{"formula": "bare Ru(10-10)", "case": "ordered monolayer of the carboxylic acid C5H10O2 (R-COOH → RCOO* + ½ H2, R = butyl), 4.36 molecules per nm², 1 per cell", "xc": "rev-vdW-DF2", "remark": "this kind of calculation missed its lab check", "SAM thickness (uncoated surface's top atom to molecules' top atom, H atoms excluded) [Å]": 6.6}
{"formula": "pristine NiAl(110)", "case": "ordered monolayer of the phosphonic acid C4H11O3P (R-PO(OH)2 → RPO3H* + ½ H2, R = butyl), coverage 3.46 molecules nm⁻², 2 per surface cell", "xc": "rev-vdW-DF2", "remark": "this kind of calculation missed its lab check", "SAM thickness (uncoated surface's top atom to molecules' top atom, H atoms excluded) [Å]": 6.9}
{"formula": "bare α-Al2O3(1-102)", "case": "ordered monolayer of the carboxylic acid C11H5F17O2 (R-COOH → RCOO* + H*, R = 1H,1H,2H,2H-perfluorodecyl, H* on a surface anion), 2.05 molecules per nm², 1 per cell", "xc": "rev-vdW-DF2", "remark": "this kind of calculation missed its lab check", "SAM thickness (uncoated surface's top atom to molecules' top atom, H atoms excluded) [Å]": 8.9}